Computed values

We ran r²SCAN+U+rVV10 on VCs2I2Cl4 [Immm, #71] and found that its magnetisation is 0.039 T.
We ran r²SCAN on Sr4RhBi [C2/c] and found that its magnetisation is 0.010 T and its spin polarisation at Fermi level is -9 %.
We ran r²SCAN+U on Cs2BaV3F12 [C2/m] and found that its magnetisation is 0.27 T and its spin polarisation at Fermi level is 100 %.
When FePd5Pt6 [Cmmm] is calculated with r²SCAN, the magnetisation is 0.47 T and the spin polarisation at Fermi level is -30 %.
When BaMgRhIn2 [P4/mmm] is calculated with r²SCAN, the magnetisation is 0.061 T and the spin polarisation at Fermi level is -19 %.
When AgMn3C4O12 [R32, #155] is calculated with r²SCAN+U, the magnetisation is 0.76 T and the spin polarisation at Fermi level is 100 %.
When Cd2CuTl3F9 [C2/m, #12] is calculated with r²SCAN, the magnetisation is 0.049 T.
We ran r²SCAN on Ni2Ta11Se8 [Pnnm] and found that its magnetisation is 0.028 T and its spin polarisation at Fermi level is -4 %.
We ran r²SCAN+rVV10 on USrRb2S4 [P2/m, #10] and found that its magnetisation is 0.10 T.
When Ti5CsTe8 [C2/m, #12] is calculated with r²SCAN+rVV10, the magnetisation is 0.091 T and the spin polarisation at Fermi level is 87 %.
We ran r²SCAN on Mn3PaSe6 [R3] and found that its magnetisation is 0.68 T and its spin polarisation at Fermi level is 100 %.
We ran r²SCAN on CrCu3S4 [I-42m, #121] and found that its magnetisation is 0.083 T and its spin polarisation at Fermi level is 93 %.